[r2SCAN+rVV10] bare GaAs(001)-β2(2×4), reaction Zn(C2H5)2(g) → ZnC2H5* + C2H5* (dissociative adsorption) at the two atoms of one dimer (bare As and bare As), topmost dimer, cell area 2.55 nm²: d(Zn–As) at the TS (bond formed) = 5.22 Å, d(C–As) at the TS (bond formed) = 2.25 Å, transition-state interatomic distance of the Zn–C bond broken in the reaction = 2.29 Å, lower bound on the size of the imaginary frequency along the reaction coordinate at the TS = 92 cm-1